First-principles data

Compound	Symmetry	Case	Method	Static dielectric constant	expt.
Nb1 O10 P2 Sb1	P4mm, tetragonal	+1.6% isotropic strain within the (001) plane	r2SCAN	12.3	-
Ba2 Nb1 O6 Tl1	I4/m, tetragonal	-	PBEsol	39.9	-
Bi1 O3 Sc1	R$\bar{3}$, rhombohedral	under 2 GPa pressure	r2SCAN	35.0	-
O1 Sr1	P6$_{3}$/mmc, hexagonal	-	r2SCAN+D3(BJ)	13.0	O1 Sr1 (Fm-3m): static permittivity = 13.3 (273 K, at 2 MHz)